DFT results

Calculations on the (100) KCu₂Ga₃ surface (space group Cmcm) with r2SCAN (remark: on the KGa side of (100), N next to K, H to Ga) yield an energy of NH3's fragments side by side in r2SCAN of -0.06 eV. Calculations on the (101) surface of Ta6V3Ni3C2 (space group Imm2) with r2SCAN (remark: on the Ta side of (101), next to Ta and V) yield an energy of NH3's fragments side by side in r2SCAN of -2.89 eV. With r2SCAN, we obtain for the (101̄4) Ti₂CN surface (space group R3̄m) (remark: on (10−14), N next to Ti, H to C) an energy of NH3's fragments side by side in r2SCAN of 0.06 eV. With r2SCAN, we obtain for the (001) Sc₂NbN₃ surface (space group I4/mmm) (remark: on (001), N next to Sc, H to N) an energy of NH3's fragments side by side in r2SCAN of 0.00 eV. Calculations on the (112̄0) ordered Hf₀.₅Zr₀.₅AgGa surface (space group P6̄m2) with r2SCAN (remark: on (11−20), N next to Hf and Zr, H to Ag, Hf and Zr) yield an energy of NH3's fragments side by side in r2SCAN of -2.54 eV. With r2SCAN, we obtain for the (210) ZrMnSi surface (space group Pnma) (remark: on (210), next to Mn and Zr) an energy of NH3's fragments side by side in r2SCAN of -1.52 eV. Calculations on the (102̄) Hg₄In₅Se surface (space group R3̄m) with r2SCAN (remark: on (10−2), nearest to In) yield an energy of NH3's fragments side by side in r2SCAN of 1.04 eV. With r2SCAN, we obtain for the (101̄0) Sc₂InSe surface (space group P6₃/mmc) (remark: on (10−10), N next to Sc, H to In and Sc) an energy of NH3's fragments side by side in r2SCAN of -1.48 eV. Calculations on the (101) surface of AgZn2Al (space group Pmm2) with r2SCAN (remark: on the ZnAl side of (101), N next to Al, H to Ag, Al and Zn) yield an energy of NH3's fragments side by side in r2SCAN of -0.05 eV. With r2SCAN, we obtain for the (101̄0) LaAu₃ surface (space group P6₃/mmc) (remark: on (10−10), next to Au and La) an energy of NH3's fragments side by side in r2SCAN of -0.07 eV. With r2SCAN, we obtain for the (110) Mn₂FeSi surface (space group F4̄3m) (remark: on (110), next to Fe and Mn) an energy of NH3's fragments side by side in r2SCAN of -1.19 eV. With r2SCAN, we obtain for the (010) HoCo₂Ga₃ surface (space group Cmcm) (remark: on (010), N next to Ga and Ho, H to Co and Ho) an energy of NH3's fragments side by side in r2SCAN of -1.44 eV.